First-principles data

compound	space group	case	theory	remark	result
GaN(0001) slab with a mixed top termination of 75% Ga–OH and 25% Ga–H2O	-	surface O atom (bonded to Ga, and to Si of the adsorbate; level with the adsorbate-free surface's top heavy atom) beside the adsorbed product of the step O-H* + Si2Cl6 → O-Si(SiCl3)Cl2* + HCl (SiCl3 = trichlorosilyl), 0.95 nm⁻² coverage	PBEsol ΔSCF on r2SCAN+rVV10 geometries	its lab check passed, but had no case like this; the slab has an unscreened polarization field; the surface is metastable, as it has a lower form; the slab's own field lowers the top's lines by roughly 0.2 eV against the substrate's; the product may have lower forms	O 1s binding energy (referenced to the vacuum level of the adsorbate-free surface, calibrated to one measured line) 535.94 eV
gas-phase reaction NbH3F2 + H2 → NbH4F + HF	-	-	collision-limit rate theory on r2SCAN-D4//ωB97X-D3(BJ)	the same calculation in ωB97M-V missed its lab check on rates; no saddle was found, and the real rate may be far lower	log10 of an upper limit on the rate constant (cm³ molecule⁻¹ s⁻¹) at 100 °C in the high-pressure limit -40.3; log10 of an upper limit on the rate constant (cm³ molecule⁻¹ s⁻¹) at 200 °C in the high-pressure limit -33.3; log10 of an upper limit on the rate constant (cm³ molecule⁻¹ s⁻¹) at 300 °C in the high-pressure limit -28.8; log10 of an upper limit on the rate constant (cm³ molecule⁻¹ s⁻¹) at 400 °C in the high-pressure limit -25.6
reaction Ir(hfac)(CO)2* + O* → Ir(CF3C(O)CC(CF3)O)(CO)2* + OH* on Ir(111) precovered with 5.0 O per nm²	-	1.61 nm² cell, hfac: hexafluoroacetylacetonate	harmonic transition-state theory on optB88-vdW//rev-vdW-DF2	the same calculation in rev-vdW-DF2 missed its lab check on clean surfaces' barriers; may be too fast, as any rise to the separated fragments isn't counted	log10(k_f/s⁻¹) at 200 °C, per site at unit coverages -7.1; log10(k_f/s⁻¹) at 300 °C, per site at unit coverages -3.7; log10(k_f/s⁻¹) at 400 °C, per site at unit coverages -1.3
Ga-Zn-O in the amorphous phase (Ga:Zn at. ratio 2:1)	-	Ga atom (neighbours O at 1.79, 1.90, 1.90 and 1.94 Å; nearest metal Ga at 3.09 Å; 4.75 Å from the defect) at an O vacancy (charge +1; the missing O was bonded to 2 Ga and 1 Zn; nearest metals Ga at 1.7 Å, Ga at 1.7 Å, Zn at 2.1 Å, Zn at 3.6 Å and Zn at 3.8 Å)	DFT (r2SCAN)	not checked against measurements; a learned potential made the glass; this method's Ga and In couplings were 30 to 70% too small in two measured radicals; the isotropic part lacks core polarization; this form is never the stable one in HSE06	isotropic hyperfine parameter for ⁶⁹Ga 26.2 MHz; smallest-magnitude principal value of the ⁶⁹Ga hyperfine tensor 24.7 MHz; ⁶⁹Ga hyperfine principal value (intermediate in magnitude) 24.9 MHz; gallium-69 principal hyperfine parameter A of largest magnitude 28.9 MHz
clean Mo(110) surface	-	band of the Mo-O stretch of O bonded to C and three Mo (mixed with the skeletal bend at Mo bonded to 10 Mo and O; the lower in wavenumber of 2 such; one mode per cell) at the reacting site before the step OMe* → O* + CH3* (earlier: OMe is adsorbed alone), computational cell 1.1 nm² in area	rev-vdW-DF2	such values missed their lab check in r2SCAN+rVV10	wave number (harmonic) 317 cm^-1
Ga-Zn-O in the amorphous phase (Ga:Zn at. ratio 5:1)	-	Ga atom (bonded to 4 O; 3.61 Å from the defect) at interstitial H (charge -1; as a hydroxyl; nearest metals Zn at 2.5 Å, Ga at 2.5 Å, Ga at 2.5 Å, Ga at 2.6 Å and Ga at 2.8 Å)	HSE06 on r2SCAN geometries	such values missed their lab check; a learned potential made the glass; metals trap two of the electrons; includes a lasting rearrangement of the glass	C_Q(⁷¹Ga) -10.1 MHz
2H-MoSe2	P6_3/mmc, No. 194	platinum incorporated on the molybdenum sublattice (Pt_Mo)	hybrid DFT (HSE06)	-	closest platinum–selenium distance, charge state +1 2.41 Å; Pt dopant offset from the lattice site at q = +1 0.57 Å; closest platinum–selenium distance, charge state 0 2.42 Å; Pt dopant offset from the lattice site at q = 0 0.64 Å; closest platinum–selenium distance, charge state -1 2.42 Å; Pt dopant offset from the lattice site at q = -1 0.68 Å
initially clean m-ZrO2(001) with 0.9 HCl/nm² adsorbed (rearranged structure)	-	periodic surface cell, 1.07 nm² in area	r2SCAN+rVV10	-	ΔE_vac vs. the unmodified surface (referenced to the potential deep in the slab) -0.25 eV
wurtzite AlN	-	molybdenum incorporated on the aluminum sublattice (Mo_Al), M_tot = 2 μ_B at q = +1, M_tot = 1 μ_B at q = 0	HISS + one-dimensional multiphonon theory with HSE06 coupling	the spin is unsure; from an extrapolated curve; other routes probably dominate; depends on where the coupling is taken; such values missed their lab check badly, and real capture can be far faster	electron capture cross section by direct multiphonon emission at 300 K for the defect in charge state +1 2.6e-22 cm²
O-precovered Ru(0001) (0.25 ML, hcp sites, 2×2)	-	C atom (in C6H6, which has no bond to the surface; bonded to H and 2 C; one of 6 alike) of reacted (benzene)(1,3-cyclohexadiene)ruthenium (split into C6H8Ru (on O and Ru) and C6H6 (with no bond to the surface)), 0.99 nm⁻² coverage	r2SCAN+rVV10	other products may be lower	internuclear distance of the carbon-hydrogen bond 1.08 Å; minimum C–C bond length 1.39 Å; upper end of the C–C bond-length range 1.40 Å; vertical position with respect to the top non-H surface atom prior to adsorption 2.1 Å
layered hexagonal (held flat) AlN with Li on 4.17% of the cation sites and Si on 8.33% of the cation sites	-	stress-free, one quasi-random Al42Si4Li2N48 cell	DFT (r2SCAN)	not checked against measurements	cell parameter a 3.285 Å; lattice constant c 4.125 Å
amorphous Al2O3 on amorphous In3GaZn2O8	-	O vacancy with added N (charge +4; spin moment 1 μB; 6.9 Å into the amorphous In3GaZn2O8 from the interface; nearest its centre are N at 0.0 Å, O at 1.3 Å and O at 1.4 Å) in a stack	PBEsol on HSE06 geometries	atoms' shifts narrowly missed their lab check; one small model of the interface; includes a wider rearrangement of the stack; an unsure alignment; atoms move off their sites	defect-induced initial-state O 1s core-level shift for one atom 1.3 Å from the defect center 2.42 eV; defect-induced initial-state O 1s core-level shift for one atom 1.4 Å from the defect center 3.02 eV; defect-induced initial-state Zn 2p core-level shift for one atom 2.0 Å from the defect center 0.92 eV; defect-induced In 3d core-level binding energy shift (initial-state approximation, single atom at 2.9 Å from the defect centre, lower-valued of 2 groups there) 0.70 eV; initial-state In 3d core-electron binding energy shift (ΔCEBE) induced by the defect on one atom lying 2.9 Å from its centre, the higher in value of 2 classes at that radius 1.01 eV; defect-induced initial-state O 1s core-level shift for one atom 2.9 Å from the defect center 0.20 eV